ScInAlN3 (P3m1) / r2SCAN+rVV10 / cell volume per atom 11 Å3/atom
ZnCdGe2P3As (P1), in the unit cell of ZnCdSi2P3As / HSE06 / calculated minimum direct band gap 1.849 eV
CdSn2I4Br2 (C2/m) / rVV10 (remark: doubtful) / direction-averaged hole mass m_h (harmonic mean) 0.845 m_0
magnesia (Pm-3m) / evGW0@PBEsol / calculated minimum direct band gap 6.174 eV [experimental value: MgO (rock-salt, Fm-3m): band gap = 7.8 eV (approximate)]
Ta4Nb4MnFe (Cmmm) / HSE06 / calculated energy band gap 0.0 eV
CaNi3ZnAl (P2/m) / PBEsol / longitudinal sound velocity v_l (polycrystalline) 5.730 km s⁻¹ / speed of sound (shear waves, polycrystal) 3.170 km s⁻¹ / elastic Debye temperature θ_D 430.9 K
Ta2NbRu2Cu (P4mm) / r²SCAN / electronic DOS in a window of about ±0.2 eV centered on the Fermi energy 0.636 states/eV per atom / intraband plasma frequency ω_p (isotropic average) 4.580 eV / free-carrier plasma energy in the ab plane 5.357 eV / ρ_0λ averaged over transport directions 11.28 10⁻¹⁶ Ω m² / basal-plane ρλ 8.178 10⁻¹⁶ Ω m² / (ρλ)_c 46.55 10⁻¹⁶ Ω m²
LaFeCo2 (R-3m) / WC / calculated energy band gap 0.0 eV
ZrPt2Se3Te3 (P3m1) / r2SCAN+D3(BJ) / E_f -0.6 eV atom⁻¹
AgMg2GaSe4 (I-42m) / r²SCAN / ρ 4.397 g/cm³ / average distance from each atom to its closest neighbor 2.486 Å / cell length a 6.012 Å / c 11.33 Å / average distance from the Mg site to its 4 nearest neighbors 2.570 Å
B3NP2 (Imm2), +3% uniaxial strain along [010], other dimensions held / HSE06 / calculated minimum direct band gap 1.879 eV
WMoRuPt (Ama2) / SevenNet-0 (machine-learned potential) / Hill shear modulus 61.69 GPa / Young's modulus (Voigt–Reuss–Hill average) 172.6 GPa / isotropic Poisson ratio (VRH) 0.399 / longitudinal sound velocity v_l (polycrystalline) 4.873 km s⁻¹ / speed of sound (shear waves, polycrystal) 2.001 km s⁻¹ / elastic Debye temperature θ_D 270.3 K